Calculated properties

According to r2SCAN meta-GGA, a (001)-oriented surface of Pb<sub>3</sub>SeTe<sub>2</sub> (Immm, orthorhombic) (film thickness 20.1 Å) has an electron affinity χ of 4.3 eV. According to HISS, a nanosheet of In<sub>2</sub>Te<sub>5</sub> (C2/m, monoclinic) (1L) has an electron affinity χ of 3.7 eV. According to LDA+SOC, a nanosheet of UO<sub>2</sub>F<sub>2</sub> (R-3m, rhombohedral) (2-layer stack) has an electron affinity χ of 7.1 eV. According to DFT-LDA, a nanosheet of NbSe<sub>2</sub>Br<sub>2</sub> (C2/m, monoclinic) (2-layer stack) has an electron affinity χ of 4.4 eV. At the HSE06 hybrid DFT level, the (100) surface of PdF4 (Fdd2) (6.9 Å film) shows an electron affinity χ of 8.9 eV. According to BEEF-vdW, a (001)-oriented surface of AgBS<sub>2</sub> (C2/c, monoclinic) (film thickness 4.6 Å) has an electron affinity χ of 4.0 eV. According to r²SCAN+rVV10, a nanosheet of 14H-PbI<sub>2</sub> (2-layer stack) has an electron affinity χ of 3.7 eV. According to r2SCAN meta-GGA, a (010)-oriented surface of FrAgS (Cmcm, orthorhombic) (film thickness 13.7 Å) has an electron affinity χ of 1.9 eV. At the DFT-LDA level, a nanosheet of As<sub>2</sub>O<sub>3</sub> (P2<sub>1</sub>, monoclinic) (2-layer stack) shows an electron affinity χ of 2.7 eV. According to TASK, a nanosheet of C<sub>2</sub>N<sub>2</sub>H<sub>5</sub>Cl (Cmc2<sub>1</sub>, orthorhombic) (3-layer stack) (remark: doubtful) has an electron affinity χ of 3.4 eV. At the sX-LDA level, a (100)-oriented surface of Cs<sub>4</sub>RhO<sub>4</sub> (I4/m, tetragonal) (film thickness 17.2 Å) (remark: not the ground state) shows an electron affinity χ of 1.2 eV. At the r2SCAN meta-GGA level, a (110)-oriented surface of Ba<sub>2</sub>CdP<sub>2</sub> (Cmc2<sub>1</sub>, orthorhombic) (film thickness 12.9 Å) shows an electron affinity χ of 1.5 eV. At the DFT-LDA level, a (100)-oriented surface of Mg<sub>2</sub>AuGaSe<sub>4</sub> (I-42m, tetragonal) (film thickness 8.9 Å) shows an electron affinity χ of 4.9 eV. At the optB86b-vdW level, the (100) surface of AgBGeO4 (I-4) (4.9 Å film) shows an electron affinity χ of 3.6 eV. At the r2SCAN meta-GGA level, a (11-20)-oriented surface of ordered Cd<sub>0.25</sub>Hg<sub>0.75</sub>Se<sub>0.5</sub>Te<sub>0.5</sub> (R3m, rhombohedral) (film thickness 8.9 Å) shows an electron affinity χ of 4.3 eV. According to optB88-vdW, a (110)-oriented surface of Al<sub>4</sub>CO<sub>4</sub> (Cmc2<sub>1</sub>, orthorhombic) (film thickness 9.6 Å) has an electron affinity χ of 4.2 eV.